First-principles data

LaSc3Te6 [P21/m]; r²SCAN+rVV10; B/G 2.07; longitudinal wave velocity 3.93 km/s; transverse speed of sound 2.13 km/s; average elastic wave velocity vm 2.38 km/s; Debye temperature 228 K; κL,min 0.47 W/mK
Ti2Pt2InSb [I-42d]; DFT (r2SCAN); B/G 2.50; longitudinal wave velocity 4.72 km/s; transverse speed of sound 2.41 km/s; average elastic wave velocity vm 2.70 km/s; Debye temperature 297 K; κL,min 0.73 W/mK
La3Cu4Au2 [C2/m]; DFT (r2SCAN) (remark: metallic, and in good metals electrons carry most of the heat); B/G 4.16; longitudinal wave velocity 3.39 km/s; transverse speed of sound 1.45 km/s; average elastic wave velocity vm 1.64 km/s; Debye temperature 174 K; κL,min 0.45 W/mK
VFeCoRh [I-4m2]; DFT (r2SCAN) (remark: metallic, and in good metals electrons carry most of the heat); B/G 2.44; longitudinal wave velocity 5.67 km/s; transverse speed of sound 2.92 km/s; average elastic wave velocity vm 3.27 km/s; Debye temperature 419 K; κL,min 1.2 W/mK
Ti4MnCu3 [No. 123]; DFT (r2SCAN) (remark: metallic, and in good metals electrons carry most of the heat); B/G 2.89; longitudinal wave velocity 5.79 km/s; transverse speed of sound 2.82 km/s; average elastic wave velocity vm 3.17 km/s; Debye temperature 391 K; κL,min 1.1 W/mK
SrB2S4 [No. 148]; DFT (r2SCAN); B/G 2.70; longitudinal wave velocity 4.17 km/s; transverse speed of sound 2.08 km/s; average elastic wave velocity vm 2.33 km/s; Debye temperature 245 K; κL,min 0.58 W/mK
C12H14N2O3 [No. 2]; r²SCAN+rVV10; B/G 2.94; longitudinal wave velocity 3.68 km/s; transverse speed of sound 1.78 km/s; average elastic wave velocity vm 2.00 km/s; Debye temperature 292 K; κL,min 0.97 W/mK
Sb2S6O21 [No. 2]; r²SCAN+rVV10; B/G 1.70; longitudinal wave velocity 3.75 km/s; transverse speed of sound 2.15 km/s; average elastic wave velocity vm 2.39 km/s; Debye temperature 301 K; κL,min 0.80 W/mK
alpha-CdUO4; DFT (r2SCAN); B/G 3.40; longitudinal wave velocity 5.09 km/s; transverse speed of sound 2.34 km/s; average elastic wave velocity vm 2.64 km/s; Debye temperature 338 K; κL,min 1.0 W/mK
CaYAuTe3 [P21/m]; r²SCAN+rVV10; B/G 2.11; longitudinal wave velocity 3.22 km/s; transverse speed of sound 1.74 km/s; average elastic wave velocity vm 1.94 km/s; Debye temperature 187 K; κL,min 0.39 W/mK
La4Y3In4 [No. 71]; DFT (r2SCAN) (remark: metallic, and in good metals electrons carry most of the heat); B/G 1.97; longitudinal wave velocity 3.62 km/s; transverse speed of sound 1.99 km/s; average elastic wave velocity vm 2.22 km/s; Debye temperature 210 K; κL,min 0.43 W/mK
Mg2ZrPt [No. 216]; DFT (r2SCAN); B/G 1.98; longitudinal wave velocity 4.89 km/s; transverse speed of sound 2.68 km/s; average elastic wave velocity vm 2.99 km/s; Debye temperature 340 K; κL,min 0.83 W/mK